r2SCAN ΔSCF predicts that a W atom (bonded to 1 N at 2.08 Å, 1 O at 2.37 Å and 6 W at 2.65 to 3.23 Å; bonded to the added N; in the electrode's outer plane) at N on O's site (1.3 Å outside the electrode's outer plane) in a stack of W(110)/a-HfO₂/W(110) stack with 6.2 extra O atoms per nm² (remark: atoms' shifts narrowly missed their lab check; one small model of the interface; the stack has a lower, rebuilt form) has a defect-induced shift in the W 4f binding energy of the same atom of -0.01 eV. PBEsol ΔSCF on HSE06+D3(BJ) geometries predicts that a W atom (bonded to 5 Se at 2.49 to 2.53 Å and 2 W at 3.09 to 3.11 Å; 2.5 Å from the defect's centre; 3.1 Å into the monolayer WSe2 from the other interface) at a Se vacancy (charge 0; 1.6 Å into the monolayer WSe2 from the interface) in a stack of a-HfO₂/1L-WSe₂ heterostructure (remark: atoms' shifts narrowly missed their lab check; one small model of the interface) has a defect-induced shift in the W 4f binding energy of the same atom of -0.01 eV, a ΔEB^initial(W 4f) vs. the same atom without the defect of 0.03 eV and a final-state contribution to the W 4f core-level shift relative to the same atom without the defect of -0.04 eV.